Calculated properties

| crystal | symmetry | theory | remark | E_form [eV atom⁻¹] |
|---|---|---|---|---|
| YSeO₃F | P2₁/m, monoclinic | mBEEF | doubtful: it includes the strain energy of another functional's geometry | -2.69 |